* YSi [Cmcm], random vacancies on the Si sublattice, defects on 6.2 out of 100 sites in the crystal or 12% of silicon positions, ferromagnetic start, no atomic motion, orientational average, majority and minority spins conducting in parallel: r²SCAN + Kubo-Greenwood on PBEsol geometries (remark: spin mixing could raise it; this functional tends to overestimate metals' moments; relaxed without spin) residual resistivity ρ0 152 μΩ-cm, residual resistivity per unit defect concentration 24 μΩ cm per % of sites
* amorphous gallium zinc oxide with an atomic Ga:Zn ratio of 2:1, Ga atom (bonded to 4 O; 4.00 Å from the defect) at an O vacancy (charge 0; the missing O was bonded to 2 Ga and 2 Zn; nearest metals Zn at 2.1 Å, Ga at 2.2 Å, Ga at 2.2 Å, Zn at 2.3 Å and Ga at 3.5 Å): LAK on r²SCAN geometries (remark: such values missed their lab check; a learned potential made the glass; the sign means little, as η is near 1) ⁷¹Ga quadrupolar coupling constant C_Q 18.1 MHz
* the reaction Ir(CH2CHCH2)2* + O* → Ir(CH2CHCH2)(CH2CCH2)* + OH* on Ir(111): optB88-vdW//rev-vdW-DF2 (remark: the same calculation in rev-vdW-DF2 missed its lab check) Ea relative to separately adsorbed reactants 1.23 eV
* Nb6 cluster on freestanding monolayer MoS2 with one in 16 top S atoms missing, most stable flat-lying geometry: r²SCAN+rVV10 (remark: the flat form isn't level) shortest Nb-Nb bond length in the cluster 2.51 Å, shortest distance to a surface S atom 2.33 Å, net Bader charge of the cluster 3.67 e, net Hirshfeld spin moment of the cluster 1.1 μ_B, cluster–support adhesion energy, E_adh (gas-phase cluster fixed in the adsorbed geometry as reference, positive for binding) 12.42 eV
* BN [F-43m], B PKA, primary knock-on atom with 4 bonds to N, given 27.1 eV of kinetic energy roughly 3° from [110], 38° from head-on with a bonded neighbor, aimed 0.1 Å wide of the B atom 2.5 Å ahead, one 184-atom simulation at 0 K: r²SCAN molecular dynamics potential energy relative to the perfect crystal at 2.05 fs 3.18 eV, potential energy relative to the perfect crystal at 3.08 fs 6.53 eV, potential energy relative to the perfect crystal at 4.72 fs 9.95 eV, potential energy relative to the perfect crystal at 7.25 fs 12.17 eV, potential energy relative to the perfect crystal at 10.2 fs 15.27 eV, potential energy relative to the perfect crystal at 15.08 fs 19.54 eV
* the product complex of the gas-phase ligand exchange Rh(C2H4)2(acac) + AlCl3 → Rh(C2H4)2Cl + Al(acac)Cl2, singlet; acac: acetylacetonate: ωB97X-D3(BJ) length of the Rh–O bond that is cleaved in the reaction 4.59 Å, Rh-O Mayer bond order (bond broken by the reaction) 0.00, length of the Al–Cl bond that is cleaved in the reaction 2.33 Å, Al-Cl Mayer bond order (bond broken by the reaction) 0.60, distance between the Rh and Cl atoms that become bonded in the reaction 2.38 Å, Rh-Cl MBO (bond formed on reaction) 0.54
* wurtzite AlN with B on 4.17% of the cation sites and Gd on 4.17% of the cation sites, stress-free, one quasi-random Al44B2Gd2N48 cell, uniform polarization reversal through the layered hexagonal structure: PBEsol (remark: not checked against measurements) transition-state energy for polarization switching, relative to the initial polar state 236.4 meV per formula unit, E_reversed − E_initial (dopants fixed in place) -4.5 meV per formula unit
* reaction CoCp(CO)2(g) + Si2H6(g) → CoSi2(s) + CpH(g) + 2 CO(g) + 5/2 H2(g): r²SCAN+rVV10//rev-vdW-DF2 (remark: this method missed its lab check, putting depositions too far uphill) reaction energy without zero-point or thermal corrections -0.07 eV, free energy change of the reaction at 200 °C, 1 bar of each gas -2.19 eV, free energy change of the reaction at 300 °C, 1 bar of each gas -2.60 eV, free energy change of the reaction at 400 °C, 1 bar of each gas -3.00 eV
* a-SiO2 with 1.4 free OH/nm², ligand transfer O* + POCl3 → O-POCl2* + Cl*, which hands Cl to a top Si atom (originally bonded to 4 O), simulation cell with a 1.45 nm² cross-section parallel to the surface: transition-state theory on RPBE//r²SCAN+rVV10 (remark: not checked against measurements; a lower path may exist; one patch of a glass that a learned potential made; the site is in a strained three-membered ring; the surface is metastable, as it has a lower form) base-10 logarithm of the forward rate per unoccupied site in s⁻¹, from the gas at 1 Torr, 150 °C -29.0, base-10 logarithm of the forward rate per unoccupied site in s⁻¹, from the gas at 1 Torr, 250 °C -23.5, base-10 logarithm of the forward rate per unoccupied site in s⁻¹, from the gas at 1 Torr, 350 °C -19.7
* gas-phase RhCl3 + SiH2I2 ligand-exchange product complex before dissociation into RhCl2I and SiH2ClI, multiplicity = 1: ωB97X-D3(BJ) length of the Rh–Cl bond that is cleaved in the reaction 3.85 Å, Rh-Cl Mayer bond order (bond broken by the reaction) 0.02, length of the Si–I bond that is cleaved in the reaction 4.27 Å, Si-I Mayer bond order (bond broken by the reaction) 0.00, distance between the Rh and I atoms that become bonded in the reaction 2.53 Å, Rh-I MBO (bond formed on reaction) 1.06
* a-InGaZnO (In:Ga:Zn = 1:3:2), nearest metal to an H on metal at interstitial H (charge -1): r²SCAN ΔSCF (remark: not checked against measurements; a learned potential made the glass; some sites include a lasting rearrangement of the glass; most sites probably have a lower form) 1σ scatter in ΔEB(Ga 2p) over 12 sites where the atom is Ga 0.25 eV, 1σ scatter in ΔEB(In 3d) over 5 sites where the atom is In 0.31 eV
* m-ZrO2, Al_Zr–N_O center, charge +3, spin 1/2, on the O site with 3 Zr at a mean 2.09 Å, about C1 symmetry, nucleus: Al with 4 O at 1.81 to 1.89 Å and 1 N at 1.92 Å, part of the defect, 1.92 Å from the atom with the most spin: HSE06 ²⁷Al quadrupolar coupling constant 11.1 MHz, asymmetry parameter η 0.73, atomic spin population (Voronoi partitioning) 0.011 electrons, spin-up minus spin-down s occupation in the atom's PAW sphere 0.002 electrons, site-projected net spin of p character (PAW sphere) 0.004 electrons, Nd↑ − Nd↓ in the atom's PAW sphere 0.004 electrons